Calculated properties

* monoclinic Pb2SO4F2 (C2/c): r²SCAN+rVV10 shear modulus 21 GPa, Young's modulus 58 GPa
* Nb2CP MAX phase: GGA-PBEsol shear modulus 152 GPa, Young's modulus 378 GPa
* orthorhombic SiSe (Cmc21): r²SCAN+rVV10 shear modulus 21 GPa, Young's modulus 51 GPa
* Ti4CN3 (R-3m): r²SCAN shear modulus 206 GPa, Young's modulus 499 GPa
* orthorhombic ordered CdTe0.75Se0.25 (Pmm2): r²SCAN+rVV10 shear modulus 14 GPa, Young's modulus 37 GPa
* orthorhombic hafnium titanium nitride (HfTi2N2) (Immm): r²SCAN shear modulus 141 GPa, Young's modulus 347 GPa
* Zr3Co (Cmcm): r²SCAN shear modulus 39 GPa, Young's modulus 105 GPa
* cubic hafnium tantalum carbide (HfTa3C4) (Pm-3m): r²SCAN shear modulus 228 GPa, Young's modulus 551 GPa
* monoclinic lead oxide (Pb2O3) (P21/c): r²SCAN shear modulus 37 GPa, Young's modulus 96 GPa
* hexagonal niobium telluride (Nb3Te4) (P63/m): r²SCAN+rVV10 shear modulus 41 GPa, Young's modulus 102 GPa
* orthorhombic Ac-Cu-Al compound AcCu2Al5 (Immm): r²SCAN shear modulus 65 GPa, Young's modulus 158 GPa
* orthorhombic V2C: r²SCAN shear modulus 125 GPa, Young's modulus 324 GPa
* monoclinic Sc4SbTe4 (C2/m): r²SCAN+rVV10 shear modulus 35 GPa, Young's modulus 86 GPa
* rhombohedral Er-Cu-Al compound Er2CuAl3 (R-3m): r²SCAN shear modulus 61 GPa, Young's modulus 149 GPa
* cubic iron germanide (Fe13Ge3) (Pm-3m): r²SCAN shear modulus 33 GPa, Young's modulus 91 GPa
* hexagonal Pb-Bi compound PbBi (P-6m2): r²SCAN shear modulus 10 GPa, Young's modulus 28 GPa